Q: What does MACE-MPA-0+D3(BJ) (machine-learned potential) give for a sheet of Pt3Sn2SeS9 (Cm) (1 layer)?
A: The cleavage energy is 0.50 J/m2.

Q: What does GGA-PBEsol give for trirutile zinc tantalate?
A: The energy of formation is -2.58 eV/atom.

Q: What does optB88-vdW give for Sc2GeSe (P4/mmm)?
A: The density of states within about 0.4 eV of the Fermi level is 0.297 states/eV per atom.

Task: estimate the MACE-MPA-0 (machine-learned potential) result for the GaSc5Te4 (110) surface (I4/m) (12.9 Å film).
Answer: surface energy 0.51 J/m2

Q: What does HSE give for the point defect Fe_Mn in Co2Mn (Fd-3m) (1 in 8)?
A: The density of states within about 0.4 eV of the Fermi level is 0.350 states/eV per atom, the spin polarisation near the Fermi level is -34.69 %, the net spin moment of the cell is 62.99 μB and the largest spin moment on one atom is 4.138 μB.

Task: estimate the r²SCAN result for the TaHfC2 (001) surface (P4/nmm) (9.0 Å film).
Answer: mean distance to the nearest neighbour 2.214 Å, distance between the film's outermost nuclei 6.735 Å and shortest distance between two atoms 2.185 Å

Q: What does BEEF-vdW give for the Al2Ga2Co3 (0001) surface (R-3m) (12.8 Å film)?
A: The work function is 4.93 eV.

Q: What does GGA-PBEsol give for Zn3CdS3Te (Imm2)?
A: The energy of formation is -0.61 eV/atom.

Q: What does r²SCAN give for the neutral point defect Ni_Cu in CuNiRu (P3m1) (27-atom cell, from the pure elements)?
A: The defect formation energy is 0.02 eV.

Task: estimate the r²SCAN result for the Y2Ba2Ge2O (100) surface (I4/mmm) (7.0 Å film).
Answer: mean distance to the nearest neighbour 2.746 Å, distance between the film's outermost nuclei 4.788 Å and shortest distance between two atoms 2.239 Å

Q: What does r²SCAN give for the (11-20) surface of Ta2Nb2CN3 (P-3m1) (4.6 Å film)?
A: The calculated band gap is 0.00 eV.

Task: estimate the r²SCAN result for the RhNb4Ta3 (110) surface (P4/mmm) (6.9 Å film).
Answer: surface energy 2.46 J/m2

Q: What does GGA-PBEsol give for FeCuI4 (C2)?
A: The lattice constant a is 8.484 Å, the lattice constant b is 11.28 Å and the lattice constant c is 6.005 Å.

Q: What does GGA-PBEsol give for a neutral N vacancy in TaNbN2 (P-62m) (36-atom cell, from the pure elements)?
A: The defect formation energy is 4.92 eV.

Task: estimate the HSE result for V2SiN2S2 (P-6m2).
Answer: calculated band gap 0.00 eV

Q: What does N12 give for the neutral point defect Cu_i in CdRb2Cl2Br2 (I4/mmm) (35-atom cell, from the pure elements) (remark: doubtful: it includes the strain energy of another functional's geometry)?
A: The defect formation energy is 1.98 eV.